r2SCAN meta-GGA run on Sn2SSe [P4/mmm], +1.6% uniaxial strain along [100] finished: minimum optical phonon frequency ω_min at the Γ point (imaginary modes negative) = -117.4 cm-1
MS2 run on wurtzite gallium(III) arsenide [P6₃mc], +1.2% uniaxial deformation along [0001] finished: minimum optical phonon frequency ω_min at the Γ point (imaginary modes negative) = 56.76 cm-1
rVV10 run on monoclinic PtZrS₄ [C2/m], uniaxially strained by +1.6% along [001], zero transverse strain finished: minimum optical phonon frequency ω_min at the Γ point (imaginary modes negative) = -109.4 cm-1
PET-MAD-S 1.6+D3(BJ) (machine-learned potential) run on LiLuO2 [R-3m] finished: minimum optical phonon frequency ω_min at the Γ point (imaginary modes negative) = 103.5 cm-1
r2SCAN meta-GGA run on orthorhombic SnPbSSe [Pmm2] finished: minimum optical phonon frequency ω_min at the Γ point (imaginary modes negative) = -36.72 cm-1
DFT-LDA run on trigonal AlGaP₂ [P3m1], uniaxially strained by +3% along [0001], zero transverse strain finished: minimum optical phonon frequency ω_min at the Γ point (imaginary modes negative) = 93.80 cm-1
MACE-MPA-0+D3(BJ) (machine-learned potential) run on orthorhombic Zn₂CdMgO₄ [Amm2] finished: minimum optical phonon frequency ω_min at the Γ point (imaginary modes negative) = 38.59 cm-1
PET-OMAD-S (machine-learned potential) run on trigonal GaBN₂ [P3m1] finished: minimum optical phonon frequency ω_min at the Γ point (imaginary modes negative) = 256.0 cm-1
DFT (PBEsol) run on zinc-blende gallium(III) phosphide, +1% uniaxial deformation along [110] finished: minimum optical phonon frequency ω_min at the Γ point (imaginary modes negative) = 352.8 cm-1
DFT (PBE) run on wurtzite SiGe [P6₃mc], +2% uniaxial deformation along [11̄00] finished: minimum optical phonon frequency ω_min at the Γ point (imaginary modes negative) = 67.00 cm-1
r2SCAN meta-GGA run on Cu2CdTiSe4 [I-42m] finished: minimum optical phonon frequency ω_min at the Γ point (imaginary modes negative) = 49.66 cm-1
DFT (PBEsol) run on Mn₂Ta Laves phase, (0001) biaxial strain, ε = -1.6% finished: minimum optical phonon frequency ω_min at the Γ point (imaginary modes negative) = 85.78 cm-1
PET-OMat-S (machine-learned potential) run on trigonal Be₃Cd₃S₅Te [P3m1] finished: minimum optical phonon frequency ω_min at the Γ point (imaginary modes negative) = 16.80 cm-1
PET-MAD-S 1.6 (machine-learned potential) run on tetragonal Al₄Ba [I4/mmm] finished: minimum optical phonon frequency ω_min at the Γ point (imaginary modes negative) = 100.5 cm-1
DFT (PBEsol) run on C15 Al₂Sr finished: minimum optical phonon frequency ω_min at the Γ point (imaginary modes negative) = 131.4 cm-1
SevenNet-0 (machine-learned potential) run on isoferroplatinum (Pt₃Fe) (remark: not the ground state) finished: minimum optical phonon frequency ω_min at the Γ point (imaginary modes negative) = 72.10 cm-1